DFT results

K2MoO4 in P-1, Ba substituting for K (site 2 of 2), 1 in 8 by vdW-DF-C09 => net μ_spin per cell 0.977 μ_B, highest spin magnetic moment among all atomic sites 0.579 μ_B